Calculated properties

second reaction intermediate for cleavage of the Si–N bond in Si(NHSiH3)2(OH)-NHSiH3 (silicon nitride cluster model) by HF2⁻ in aqueous solution, 3 further explicit waters, etchant at 1 mol/L, associative path; at this point: adduct
functional: B3LYP-D4/C-PCM
Si–N_LG distance (LG: leaving group): 1.729 Å
angle of the new bond relative to the bond to the leaving group: 91 °

intermediate in aqueous HF2⁻ cleavage of the Si-N bond of Si(OH)3-NHSiH3, a Si3N4 cluster model, 6 further explicit waters, etchant at 1 mol/L, associative path; at this point: adduct
functional: B3LYP-D4/C-PCM
Si–N_LG distance (LG: leaving group): 1.984 Å
length of the new Si-F bond: 1.709 Å
angle of the new bond relative to the bond to the leaving group: 177 °

fifth intermediate in the aqueous cleavage of the Si-N bond of Si(NH2)2(OH)-N(SiH3)2 (a cluster model of silicon nitride) by HF2⁻ with NH4⁺, 3 further explicit waters, etchant at 1 mol/L, its parts already together, associative path; at this point: adduct
functional: B3LYP-D4/C-PCM
Si–N_LG distance (LG: leaving group): 2.031 Å

earliest intermediate in H3O⁺-mediated aqueous hydrolysis of the Si-N linkage of the silicon nitride cluster model SiF3-N(SiH3)2, 2 further explicit waters, etchant at 1 mol/L, associative path; at this point: adduct
functional: B3LYP-D4/C-PCM
Si–N_LG distance (LG: leaving group): 1.708 Å
length of the new Si-O bond: 1.961 Å
angle of the new bond relative to the bond to the leaving group: 89 °

second transition structure in the reaction where H3PO4 cleaves the Si–N bond of Si(NH2)3–NH2 (a molecular model of silicon nitride) in water, 1 further explicit water, etchant at 1 mol/L, associative path; at this point: Si-N breaks
functional: B3LYP-D4/C-PCM
Si–N_LG distance (LG: leaving group): 3.018 Å
magnitude of the imaginary wavenumber: 82 1/cm

the third transition state in the aqueous cleavage of the Si-N bond of SiF3-NHSiF3 (a cluster model of silicon nitride) by HF, 3 further explicit waters, etchant at 1 mol/L, associative path; at this point: H transfer
functional: B3LYP-D4/C-PCM
Si–N_LG distance (LG: leaving group): 1.870 Å
magnitude of the imaginary wavenumber: 561 1/cm

third intermediate in the aqueous cleavage of the Si-N bond of Si(NHSiH3)(NH2)2-NHSiH3 (a cluster model of silicon nitride) by H3PO4 with H3O⁺, 3 further explicit waters, etchant at 1 mol/L, its parts already together, associative path; at this point: adduct
functional: B3LYP-D4/C-PCM
Si–N_LG distance (LG: leaving group): 1.968 Å
length of the new Si-O bond: 1.694 Å
angle of the new bond relative to the bond to the leaving group: 87 °